DFT results

## LaZrAu₂Ga₂ in P6̄m2
r2SCAN results
universal anisotropy index A^U: 0.29

## ZrTi₂ in Cmcm
r2SCAN results
universal anisotropy index A^U: 0.31

## Ti₄FeRh in P4/mmm
r2SCAN results
universal anisotropy index A^U: 0.12

## Sc₂MoCr in P4mm
r2SCAN results
universal anisotropy index A^U: 0.99

## Ag₂SF in Imma
r2SCAN results
universal anisotropy index A^U: 2.5

## Zr2CrNiIr2Al2 in P-4m2
r2SCAN results
universal anisotropy index A^U: 0.63

## Y₂ScIn in P4/mmm
r2SCAN results
universal anisotropy index A^U: 0.38

## Ti₂V₃Fe in R3̄m
r2SCAN results
universal anisotropy index A^U: 0.29

## Sr3In2Sn in Cmmm
r2SCAN results
universal anisotropy index A^U: 1.1

## MgZr₅Sn₃ in P6₃/mcm
r2SCAN results
universal anisotropy index A^U: 0.36

## Mg₂Rh₃Ir₃B₄ in Pm
r2SCAN results
universal anisotropy index A^U: 0.44

## TiMoSn in I4/mmm
r2SCAN results
universal anisotropy index A^U: 0.04